Computed values

Within r2SCAN+D4, a (0 1 -1)-oriented BPO4NH3 surface (P1, No. 1) (remark: may be polar) is found to have a surface energy of 0.86 J/m2.

Within r2SCAN+rVV10, a (1 0 3)-oriented Au2InAlS4 surface (I-42m, No. 121) (remark: perhaps lowered by a distortion) is found to have a surface energy of 0.28 J/m2.

The (111) surface of LiCaMgSiN3 (C2/m) was studied in DFT (r2SCAN), where its surface energy equals 1.35 J/m2.

Within DFT (r2SCAN), a (3 3 1)-oriented CsK7 surface (Fm-3m, No. 225) is found to have a surface energy of 0.12 J/m2.

a (1 1 0)-oriented BaLaCuTiO6 surface (P4/mmm, No. 123) was studied in DFT (r2SCAN), where its surface energy equals 1.35 J/m2.

Within DFT (r2SCAN), a (0 1 0)-oriented In2TiNb12O33 surface (Cmmm, No. 65) is found to have a surface energy of 0.07 J/m2.

Within r2SCAN+rVV10, the (32-51) surface of Tl4ZrTe4 (R-3) is found to have a surface energy of 0.27 J/m2.

a (1 1 2)-oriented MgSiO3 post-perovskite surface (Cmcm, No. 63) was studied in DFT (r2SCAN), where its surface energy equals 0.80 J/m2.

a (2 0 -1)-oriented V3O surface (C2/m, No. 12) was studied in DFT (PBEsol), where its surface energy equals 2.51 J/m2.

a (10-11)-oriented BaAc2GeSe2 surface (P-3m1, No. 164) was studied in r2SCAN+rVV10, where its surface energy equals 0.82 J/m2.

a (0 0 1)-oriented Cs11LiPd6I12Cl24 surface (P1, No. 1) was studied in DFT (r2SCAN), where its surface energy equals 0.12 J/m2.

a (1 0 1)-oriented CaBiZnVO6 surface (P2_1, No. 4) was studied in DFT (r2SCAN) (remark: perhaps lowered by a distortion), where its surface energy equals 0.59 J/m2.

The (114) surface of SrCu9Al4 (I4/mcm) was studied in DFT (r2SCAN), where its surface energy equals 1.49 J/m2.

a (01-11)-oriented CoIr2 surface (P-3m1, No. 164) was studied in DFT (r2SCAN), where its surface energy equals 2.36 J/m2.

Within DFT (r2SCAN), a (0 1 2)-oriented LuAlO3 perovskite surface is found to have a surface energy of 1.91 J/m2.

a (1 2 0)-oriented MgZnO2 surface (Pna2_1, No. 33) was studied in DFT (r2SCAN), where its surface energy equals 1.30 J/m2.

The (10-13) surface of Li7ZnP (P3m1) was studied in DFT (r2SCAN), where its surface energy equals 0.62 J/m2.

Within DFT (r2SCAN), a (10-11)-oriented Ti2BP surface (P6_3/mmc, No. 194) is found to have a surface energy of 2.06 J/m2.

a (0 2 3)-oriented TlCO3 surface (Cmcm, No. 63) was studied in DFT (PBEsol) (remark: perhaps lowered by a distortion), where its surface energy equals 0.02 J/m2.

Within DFT (r2SCAN), a (1 0 1)-oriented SrCaAgIO6 surface (P2_1, No. 4) is found to have a surface energy of 0.76 J/m2.

Within DFT (r2SCAN), a (0001)-oriented Ba3Pd8Hg surface (R3m, No. 160) (different surface termination) is found to have a surface energy of 0.86 J/m2.

Within DFT (r2SCAN), the (001) surface of Ir8Pt3Hg3CdGa3Al6 (Pmm2) is found to have a surface energy of 0.37 J/m2.

a (0001)-oriented La3InTh2N4 surface (P6_3/mmc, No. 194) was studied in DFT (r2SCAN), where its surface energy equals 0.93 J/m2.

Within DFT (r2SCAN), a (0001)-oriented CsC9 surface (P6_3/mmc, No. 194) is found to have a surface energy of 0.17 J/m2.

a (1 0 -1)-oriented AgO surface (P2_1/c, No. 14) was studied in DFT (r2SCAN), where its surface energy equals 1.03 J/m2.

Within DFT (r2SCAN), the (100) surface of CuAg3Au2 (C2/m) is found to have a surface energy of 1.11 J/m2.

The (10-10) surface of Mg3BeGa5 (P-62m) was studied in DFT (r2SCAN), where its surface energy equals 0.83 J/m2.

Within r2SCAN+rVV10, the (211) surface of LiCl·H2O (Pmma) is found to have a surface energy of 0.33 J/m2.

a (1 0 0)-oriented Cs3Zn3As2P surface (Cmcm, No. 63) was studied in DFT (r2SCAN), where its surface energy equals 0.32 J/m2.

Within DFT (r2SCAN), a (1 1 3)-oriented TiAl2Ge surface (P4_2/mmc, No. 131) is found to have a surface energy of 1.23 J/m2.

Within DFT (r2SCAN), a (1 -1 0)-oriented Li12OsMo5O24 surface (P1, No. 1) is found to have a surface energy of 0.49 J/m2.

Within DFT (r2SCAN), a (0001)-oriented Ta3C2S2 surface (P-3m1, No. 164) is found to have a surface energy of 0.06 J/m2.